Computed values

r2SCAN run on In9Zn2Sr3 in No. 71 finished: width of hyperbolic range = 0.00 eV, mean interband ε2 from 800 to 2500 nm = 47
r2SCAN run on Cu2Ni7Sc3 in No. 166 finished: mean Bader charge (Sc) = 1.57 e, mean Bader charge (Ni) = -0.58 e, mean Bader charge (Cu) = -0.32 e
r2SCAN run on AuPd2La in No. 123 finished: unscreened plasma energy of free electrons = 3.87 eV, lowest plasmon = 9.24 eV, sunlight absorbed by an opaque piece = 47 %, daylight through a 10 nm film = 32 %, width of hyperbolic range = 0.00 eV, mean interband ε2 from 800 to 2500 nm = 28
r2SCAN run on AgAuZn2 in Fm-3m finished: unscreened plasma energy of free electrons = 9.30 eV, lowest plasmon = 11.54 eV, plasmonic quality −ε1/ε2 at 633 nm = 7.0, sunlight absorbed by an opaque piece = 17 %, daylight through a 10 nm film = 51 %, mean interband ε2 from 800 to 2500 nm = 13
HSE06 run on Rb3Sm3ZrSe8 in R-3m (remark: 4f levels left out) finished: computed least direct gap = 2.17 eV
r2SCAN run on Sn4Ga3MgBa2 in No. 115 finished: permittivity at 633 nm (ε1) = 5.8, permittivity at 633 nm (ε2) = 27
r²SCAN+rVV10 run on PtTa2Se4S2 in No. 12 finished: interband ε2 (0.5 eV) = 10, interband ε2 (0.75 eV) = 6.3, interband ε2 (1 eV) = 4.2, interband ε2 (1.25 eV) = 2.9, interband ε2 (1.5 eV) = 3.8, interband ε2 (2 eV) = 5.6
r²SCAN+rVV10 run on CdN2H6Cl2 in No. 12 finished: nearest neighbours (N–H) = 1.02 Å, nearest neighbours (Cd–N) = 2.25 Å, nearest neighbours (H–Cl) = 2.45 Å
r2SCAN run on YAu4Al3 in P4/mmm finished: formation energy = -0.5 eV per atom
r2SCAN run on Sr2Pd3AgAl4 in P-4m2 finished: bulk modulus = 81 GPa
r2SCAN run on NiYIO6 in No. 149 finished: formation energy = -1.6 eV per atom
r²SCAN+rVV10 run on C18H13NO2 in P-1 finished: electrons per atom (filled shells, C 2p) = 2.7, band centre from the valence band top (filled shells, C 2p) = -4.95 eV, electrons per atom (filled shells, H 1s) = 0.7, band centre from the valence band top (filled shells, H 1s) = -5.72 eV, electrons per atom (filled shells, O 2p) = 4.5, band centre from the valence band top (filled shells, O 2p) = -4.12 eV